{"compound": "MgHgSe2", "space_group": "Pna21", "system": "Au_Mg, substituted fraction x = 1/8", "method": "LAK", "theoretical widest band gap in the vicinity of the Fermi level [eV]": 0.960, "theoretical energy gap between occupied and unoccupied states [eV]": 0.000}
{"compound": "zinc gallate", "space_group": "Imma", "system": "Al_Zn, substituted fraction x = 1/4", "method": "r2SCAN+rVV10", "ΔE_sub [eV]": -2.32}
{"compound": "(100) Mg7Sn surface", "space_group": "I4/mmm", "system": "11.2 Å thick film", "method": "vdW-DF-cx", "workfunction [eV]": 3.87}
{"compound": "NiAs-type titanium monoselenide", "system": "Bi_Ti, substituted fraction x = 1/18", "method": "r2SCAN meta-GGA", "lattice parameter along the a axis [angstrom]": 3.490, "c lattice constant [angstrom]": 6.803, "avg. dopant–NN distance (6 neighbors) [angstrom]": 2.810, "ΔV/V (per-atom volumes) [%]": 4.608}
{"compound": "Ta5Nb2Ni6", "space_group": "R-3m", "method": "DFT (PBEsol)", "V/N [Å³ per atom]": 14.0}
{"compound": "(010) Ba2HgPSb surface", "space_group": "P21/m", "system": "11.7 Å thick film", "method": "r2SCAN+SOC", "remark": "doubtful: it includes the strain energy of another functional's geometry", "surface energy σ [J m⁻²]": 0.66}
{"compound": "(11-20) Hf2PdNi3Al2 surface", "space_group": "P3m1", "system": "6.1 Å thick film", "method": "r2SCAN meta-GGA", "workfunction [eV]": 4.45}
{"compound": "(100) sodium iodate surface", "space_group": "Pnma", "system": "12.8 Å thick film", "method": "r2SCAN meta-GGA", "surface energy σ [J m⁻²]": 0.36}